First-principles data

DFT-PBE gives Co2Cu3 (space group R-3m) (+0.5% biaxial strain in the (0001) plane) an average volume per atom of 11.6 Å^3/atom.

HSE06@PBE gives InAlPAs (space group R3m) a theoretical minimum direct band gap of 1.964 eV.

PW91 gives GaB3N2Sb2 (space group #25) an average DOS within approximately ±0.2 eV of the Fermi level of 0.107 states/eV per atom.

DFT (LDA) gives MgMnSeTe (space group #25) (remark: not the ground state) a lowest optical phonon frequency at Γ (imaginary shown as negative) of 52.07 cm-1.